Computed values

Formula & Symmetry & Theory & Colour CIELAB (L*) & Colour CIELAB (a*) & Colour CIELAB (b*) & Colour CIELAB (C*) \\
\hline
SrRuRhAs$_2$ & I$\bar{4}$m2 & r2SCAN & 72 & 1 & 4 & 4 \\
Sc$_3$Pt$_4$ & R$\bar{3}$ & r2SCAN & 77 & 1 & 7 & 7 \\
Ca$_{12}$PtZn$_6$ & Im$\bar{3}$ & r2SCAN & 84 & 2 & 5 & 6 \\
SrZr2N3 & Immm & r2SCAN & 52 & 1 & -3 & 4 \\